When an isolated slab with 5 metal-atom layers built from bulk P42/nmc Hf$_{0.5}$Zr$_{0.5}$O$_2$ in the (112) orientation (indices in the a, b, c = 3.6, 3.6, 5.2 Å setting, Hf/Zr alternating plane by plane, adsorbate-free) is calculated with one-shot HSE06 on r²SCAN+rVV10 orbitals and geometries (remark: not checked against measurements; the film left that phase as it relaxed, and what it became depends on the search), the slab energy in excess of the bulk crystal divided by the total area of both surfaces is 1.525 J/m² and the energy with respect to the bulk monoclinic (P21/c) phase is 824.1 meV per cation. When a slab model of the orthorhombic Pca21 HfO$_2$ (001) surface (free-standing, 6 cation layers) (polar c axis, 2 HCl adsorbed on each surface per 26 Å² cell, surfaces labeled by the as-cut polarization) is calculated with LDA on r²SCAN+rVV10 geometries (remark: not checked against measurements; the film left that phase as it relaxed, and what it became depends on the search), the surface excess energy per unit area relative to the parent crystal and gaseous HCl at 0 K, averaged over both sides is -0.455 J/m² and the relative energy (references: bulk monoclinic P21/c and free HCl, 0 K) is -75.5 meV per cation.